Simulation summary

Within PBEsol at r2SCAN's lattice, the H–Fe complex (H_i–Fe_i) in Si (charge +1, Cs symmetry, local vibrational mode: the 2nd highest of 2, mainly a stretch of Si-H) is found to have a vibrational wavenumber in the harmonic approximation using a cell with 64 sites and a single k point of 1291 cm^-1.